Calculated properties

Calculations on HgBrF5 (space group C2/c, no. 15) with r2SCAN+rVV10 yield a CBM effective mass of 1.30 m0. With DFT (r2SCAN), we obtain for Pb3Zn3(TeO6)(PO4)2 (space group P321, no. 150) a CBM effective mass of 0.53 m0. Calculations on K2PdBr4Cl2 (space group C2/m, no. 12) with r2SCAN+rVV10 yield a CBM effective mass of 0.65 m0. With r2SCAN+rVV10, we obtain for NaTlHg2Cl8 (space group P-1, no. 2) a CBM effective mass of 0.83 m0. With DFT (r2SCAN), we obtain for LiIrAg2H6 (space group P-3m1) a CBM effective mass of 0.52 m0. With r2SCAN+rVV10, we obtain for CsRb2Cl3 (space group P-3m1, no. 164) a CBM effective mass of 0.43 m0. With DFT (r2SCAN), we obtain for 4H-SiC (space group P63mc) a CBM effective mass of 0.36 m0. Measurements on SiC (P63mc) find an electron mass of 0.36 m_e (4H, conductivity). Calculations on C18H16BrNO4 (space group P2_1, no. 4) with r2SCAN+rVV10 yield a CBM effective mass of 12.00 m0. Calculations on Fe3Al2Si3 (space group P-1, no. 2) with DFT (r2SCAN) yield a CBM effective mass of 3.30 m0. Calculations on Sr2PdO3 (space group Immm, no. 71) with DFT (r2SCAN) yield a CBM effective mass of 0.52 m0. Calculations on SrPbTe2 (space group R-3m, no. 166) with r2SCAN+rVV10 yield a CBM effective mass of 0.28 m0. With DFT (r2SCAN), we obtain for ThPaSi2O8 (space group I-4m2, no. 119) a CBM effective mass of 28.00 m0.